Simulation summary

Calculations on a surface Ru atom (bonded to 9 Ru, and to F of the adsorbate; 1.2 Å below the adsorbate-free surface's top heavy atom) beside intact adsorbed TaF5 on Ru(0001), with a quarter layer of O in hcp hollows (2×2) (coverage 0.99 per nm²) with PBEsol ΔSCF on r2SCAN+rVV10 geometries (remark: its lab check passed, but had no case like this) yield a Ru 3d5/2 binding energy (referenced to the Fermi level, calibrated to one measured line) of 279.74 eV and a Ru 3d5/2 binding energy shift relative to the substrate peak of -0.25 eV.